The (110) surface of orthorhombic NiPdGeSi (Pmm2, orthorhombic) (slab thickness = 4.6 Å) was studied in DFT-PBEsol, where its surface energy equals 0.95 J/m2. The (001) surface of orthorhombic NbTa₂Si₆ (C222, orthorhombic) (slab thickness = 13.1 Å) was studied in rev-vdW-DF2 (remark: doubtful: it includes the strain energy of another functional's geometry), where its surface energy equals 2.67 J/m2. The (112̄0) surface of rhombohedral Al₂SbP (R3m, rhombohedral) (slab thickness = 8.2 Å) was studied in DFT-PBEsol, where its surface energy equals 0.63 J/m2. Within DFT-PBEsol, the (10-10) surface of Ta2NbC3 (P-3m1) (10.9 Å film) is found to have a surface energy of 3.70 J/m2. The (112̄0) surface of rhombohedral Pb₅S₃Se₂ (R3̄m, rhombohedral) (slab thickness = 6.3 Å) was studied in DFT-r2SCAN, where its surface energy equals 0.59 J/m2. The (112̄0) surface of trigonal AlGaN₂ (P3m1, trigonal) (slab thickness = 4.8 Å) was studied in DFT (LDA) (remark: doubtful: it includes the strain energy of another functional's geometry), where its surface energy equals 2.47 J/m2. The (110) surface of orthorhombic Ti₃Hf (Pmmm, orthorhombic) (slab thickness = 9.7 Å) was studied in DFT-PBE (remark: doubtful: the cells may differ in a second way, such as a distortion that only some of them made, so their differences needn't come from the stated change), where its surface energy equals 1.62 J/m2. The (010) surface of orthorhombic TiSiO₄ (Cmmm, orthorhombic) (slab thickness = 12.7 Å) was studied in DFT-PBE, where its surface energy equals 0.86 J/m2. The (110) surface of tetragonal Hf₂CN (P4/mmm, tetragonal) (slab thickness = 6.8 Å) was studied in PET-OMAD-S (machine-learned potential), where its surface energy equals 1.72 J/m2. Within PET-OMAD-S (machine-learned potential), the (001) surface of monoclinic TiGeSi (C2/c, monoclinic) (slab thickness = 10.8 Å) is found to have a surface energy of 1.80 J/m2. Within PBEsol+D3(BJ), the (0001) surface of trigonal SnO₂ (P3₁21, trigonal) (slab thickness = 12.5 Å) (remark: doubtful: it includes the strain energy of another functional's geometry) is found to have a surface energy of 0.46 J/m2. Within SevenNet-l3i5 (machine-learned potential), the (112̄0) surface of trigonal Zn₂CdSSe₂ (P3m1, trigonal) (slab thickness = 8.1 Å) is found to have a surface energy of 0.34 J/m2.